DFT results

Pd$_4$SnAs (Pnma), 119Sn Mössbauer resonance by r2SCAN meta-GGA -> Sn isomer shift relative to CaSnO$_3$ or SnO$_2$ 1.59 mm/s, quadrupolar splitting for Sn -1.10 mm/s, electric field gradient V$_{zz}$ at Sn 12.9 ×10²¹ V/m², (V$_{xx}$ − V$_{yy}$)/V$_{zz}$ at the Sn site 0.41
CrSnRuO6 (P42nm), 119Sn Mössbauer spectrum by r2SCAN meta-GGA -> Sn isomer shift relative to CaSnO$_3$ or SnO$_2$ 0.18 mm/s, quadrupolar splitting for Sn -0.41 mm/s, electric field gradient V$_{zz}$ at Sn 4.38 ×10²¹ V/m², (V$_{xx}$ − V$_{yy}$)/V$_{zz}$ at the Sn site 0.92
Ti$_{12}$SnSb$_3$ (Pmmm), 119Sn Mössbauer resonance by r2SCAN meta-GGA -> Sn isomer shift relative to CaSnO$_3$ or SnO$_2$ 1.47 mm/s, quadrupolar splitting for Sn 0.01 mm/s, electric field gradient V$_{zz}$ at Sn -0.131 ×10²¹ V/m², (V$_{xx}$ − V$_{yy}$)/V$_{zz}$ at the Sn site 0.36
Ba$_3$BiSn$_2$O$_9$ (P$\bar{3}$m1), 119Sn Mössbauer resonance by r2SCAN meta-GGA -> Sn isomer shift relative to CaSnO$_3$ or SnO$_2$ 0.28 mm/s, quadrupolar splitting for Sn 0.04 mm/s, electric field gradient V$_{zz}$ at Sn -0.51 ×10²¹ V/m², (V$_{xx}$ − V$_{yy}$)/V$_{zz}$ at the Sn site 0.00
Ba$_6$Au$_3$Sn (P2$_1$/m), 119Sn Mössbauer resonance by r2SCAN meta-GGA -> Sn isomer shift relative to CaSnO$_3$ or SnO$_2$ 2.01 mm/s, quadrupolar splitting for Sn -0.74 mm/s, electric field gradient V$_{zz}$ at Sn 7.88 ×10²¹ V/m², (V$_{xx}$ − V$_{yy}$)/V$_{zz}$ at the Sn site 0.93
RbAcSn2Br8 (P-1), 119Sn Mössbauer spectrum by r²SCAN+rVV10 -> Sn isomer shift relative to CaSnO$_3$ or SnO$_2$ 3.92 mm/s, quadrupolar splitting for Sn 0.94 mm/s, electric field gradient V$_{zz}$ at Sn -11.2 ×10²¹ V/m², (V$_{xx}$ − V$_{yy}$)/V$_{zz}$ at the Sn site 0.14
NiAu2Sn2 (I41/amd), 119Sn Mössbauer spectrum by r2SCAN meta-GGA -> Sn isomer shift relative to CaSnO$_3$ or SnO$_2$ 2.20 mm/s, quadrupolar splitting for Sn 1.50 mm/s, electric field gradient V$_{zz}$ at Sn -17.9 ×10²¹ V/m², (V$_{xx}$ − V$_{yy}$)/V$_{zz}$ at the Sn site 0.25
Na$_5$SnAs$_3$ (P2$_1$/c), 119Sn Mössbauer resonance by r2SCAN meta-GGA -> Sn isomer shift relative to CaSnO$_3$ or SnO$_2$ 1.69 mm/s, quadrupolar splitting for Sn 0.57 mm/s, electric field gradient V$_{zz}$ at Sn -6.43 ×10²¹ V/m², (V$_{xx}$ − V$_{yy}$)/V$_{zz}$ at the Sn site 0.62
Ag$_6$ZnSn (Amm2), 119Sn Mössbauer resonance by r2SCAN meta-GGA -> Sn isomer shift relative to CaSnO$_3$ or SnO$_2$ 2.02 mm/s, quadrupolar splitting for Sn -0.05 mm/s, electric field gradient V$_{zz}$ at Sn 0.50 ×10²¹ V/m², (V$_{xx}$ − V$_{yy}$)/V$_{zz}$ at the Sn site 0.87
RhPtSn$_4$ (P4/mmm), 119Sn Mössbauer resonance by r2SCAN meta-GGA -> Sn isomer shift relative to CaSnO$_3$ or SnO$_2$ 1.90 mm/s, quadrupolar splitting for Sn 0.46 mm/s, electric field gradient V$_{zz}$ at Sn -4.96 ×10²¹ V/m², (V$_{xx}$ − V$_{yy}$)/V$_{zz}$ at the Sn site 0.88
Nb$_5$Sn$_2$Ge (I4/mcm), 119Sn Mössbauer resonance by r2SCAN meta-GGA -> Sn isomer shift relative to CaSnO$_3$ or SnO$_2$ 1.54 mm/s, quadrupolar splitting for Sn -0.96 mm/s, electric field gradient V$_{zz}$ at Sn 11.6 ×10²¹ V/m², (V$_{xx}$ − V$_{yy}$)/V$_{zz}$ at the Sn site 0.06
Ni3Sn (Pmmn), 119Sn Mössbauer spectrum by r2SCAN meta-GGA -> Sn isomer shift relative to CaSnO$_3$ or SnO$_2$ 1.26 mm/s, quadrupolar splitting for Sn 0.14 mm/s, electric field gradient V$_{zz}$ at Sn -1.71 ×10²¹ V/m², (V$_{xx}$ − V$_{yy}$)/V$_{zz}$ at the Sn site 0.32
Al$_2$SnO(BO$_3$)$_2$ (R32), 119Sn Mössbauer resonance by r2SCAN meta-GGA -> Sn isomer shift relative to CaSnO$_3$ or SnO$_2$ 4.58 mm/s, quadrupolar splitting for Sn 0.41 mm/s, electric field gradient V$_{zz}$ at Sn -4.93 ×10²¹ V/m², (V$_{xx}$ − V$_{yy}$)/V$_{zz}$ at the Sn site 0.00
K4MgZnSn2 (C2/m), 119Sn Mössbauer spectrum by r2SCAN meta-GGA -> Sn isomer shift relative to CaSnO$_3$ or SnO$_2$ 2.02 mm/s, quadrupolar splitting for Sn -0.17 mm/s, electric field gradient V$_{zz}$ at Sn 2.04 ×10²¹ V/m², (V$_{xx}$ − V$_{yy}$)/V$_{zz}$ at the Sn site 0.06
CaCo$_4$Sn$_2$Ge$_4$ (I$\bar{4}$2m), 119Sn Mössbauer resonance by r2SCAN meta-GGA -> Sn isomer shift relative to CaSnO$_3$ or SnO$_2$ 1.88 mm/s, quadrupolar splitting for Sn -2.06 mm/s, electric field gradient V$_{zz}$ at Sn 24.5 ×10²¹ V/m², (V$_{xx}$ − V$_{yy}$)/V$_{zz}$ at the Sn site 0.28
Co4SnSb12 (Im-3), 119Sn Mössbauer spectrum by r2SCAN meta-GGA -> Sn isomer shift relative to CaSnO$_3$ or SnO$_2$ 3.20 mm/s, quadrupolar splitting for Sn 0.00 mm/s
Cu$_7$Sn (Fm$\bar{3}$m), 119Sn Mössbauer resonance by r2SCAN meta-GGA -> Sn isomer shift relative to CaSnO$_3$ or SnO$_2$ 1.44 mm/s, quadrupolar splitting for Sn 0.00 mm/s
ZrCoRhSn (F-43m), 119Sn Mössbauer spectrum by r2SCAN meta-GGA -> Sn isomer shift relative to CaSnO$_3$ or SnO$_2$ 1.24 mm/s, quadrupolar splitting for Sn 0.00 mm/s
CePtSn (Pnma), 119Sn Mössbauer spectrum by r2SCAN meta-GGA -> Sn isomer shift relative to CaSnO$_3$ or SnO$_2$ 1.73 mm/s, quadrupolar splitting for Sn -0.73 mm/s, electric field gradient V$_{zz}$ at Sn 8.75 ×10²¹ V/m², (V$_{xx}$ − V$_{yy}$)/V$_{zz}$ at the Sn site 0.15
ZrSnSe2S2 (Pmn21), 119Sn Mössbauer spectrum by r²SCAN+rVV10 -> Sn isomer shift relative to CaSnO$_3$ or SnO$_2$ 1.33 mm/s, quadrupolar splitting for Sn -0.72 mm/s, electric field gradient V$_{zz}$ at Sn 8.65 ×10²¹ V/m², (V$_{xx}$ − V$_{yy}$)/V$_{zz}$ at the Sn site 0.10
Y$_4$Au$_3$Sn (Pmm2), 119Sn Mössbauer resonance by r2SCAN meta-GGA -> Sn isomer shift relative to CaSnO$_3$ or SnO$_2$ 1.84 mm/s, quadrupolar splitting for Sn 0.06 mm/s, electric field gradient V$_{zz}$ at Sn -0.74 ×10²¹ V/m², (V$_{xx}$ − V$_{yy}$)/V$_{zz}$ at the Sn site 0.56
Au$_3$AlSn (C2/m), 119Sn Mössbauer resonance by r2SCAN meta-GGA -> Sn isomer shift relative to CaSnO$_3$ or SnO$_2$ 2.32 mm/s, quadrupolar splitting for Sn 0.39 mm/s, electric field gradient V$_{zz}$ at Sn -4.73 ×10²¹ V/m², (V$_{xx}$ − V$_{yy}$)/V$_{zz}$ at the Sn site 0.11
MnSnO$_3$ (C2/c), 119Sn Mössbauer resonance by r2SCAN meta-GGA -> Sn isomer shift relative to CaSnO$_3$ or SnO$_2$ 0.27 mm/s, quadrupolar splitting for Sn -0.76 mm/s, electric field gradient V$_{zz}$ at Sn 8.47 ×10²¹ V/m², (V$_{xx}$ − V$_{yy}$)/V$_{zz}$ at the Sn site 0.73
CsCeSnS$_4$ (P2$_1$/m), 119Sn Mössbauer resonance by r²SCAN+rVV10 -> Sn isomer shift relative to CaSnO$_3$ or SnO$_2$ 1.24 mm/s, quadrupolar splitting for Sn 0.49 mm/s, electric field gradient V$_{zz}$ at Sn -5.31 ×10²¹ V/m², (V$_{xx}$ − V$_{yy}$)/V$_{zz}$ at the Sn site 0.82